{"formula": "MnP-type PdSi", "sg": "Pnma, #62", "case": "+2.25% [010] uniaxial strain", "xc": "HSE12s", "density of states within about 0.2 eV of the Fermi level [states/eV per atom]": 0.189}
{"formula": "Sc₂FeAl₄Ga₂", "sg": "I4/mmm, #139", "case": "at the lattice parameters of Sc₂FeAl₄Si₂", "xc": "SevenNet-l3i5 (machine-learned potential)", "bulk modulus [GPa]": 115}
{"formula": "AuPd₄Sb", "sg": "R-3m, #166", "xc": "PET-MAD-S 1.6 (machine-learned potential)", "remark": "without LO-TO splitting", "top optical phonon [cm-1]": 219}
{"formula": "Rb₂TiCl₅", "sg": "P4/mmm, #123", "xc": "SevenNet-l3i5 (machine-learned potential)", "volume [Å³/atom]": 32.6}
{"formula": "Ti5Mo4Ni", "sg": "P4/mmm", "xc": "r2SCAN+rVV10", "density of states within about 0.2 eV of the Fermi level [states/eV per atom]": 1.240}
{"formula": "Hf₄Ta₄MnRu₇", "sg": "P-43m, #215", "xc": "DFT-r2SCAN", "volume [Å³/atom]": 16.0}
{"formula": "C₄H₁₂F₄O₂S₂Sn₂", "sg": "P-1, #2", "xc": "LMBJ", "calculated band gap [eV]": 5.57}
{"formula": "Rb₂FeF₅", "sg": "P4/mmm, #123", "case": "+3% uniaxial deformation along [001], cell otherwise fixed", "xc": "DFT-PBEsol", "remark": "doubtful: the result may have an error that comes from the set-up or the analysis", "largest spin moment on one atom [μB]": 3.823, "measured": "unstrained Rb2FeF5 (Pnma): ordered moment 3.5 μB (for Fe, 0 K, neutron diffraction)"}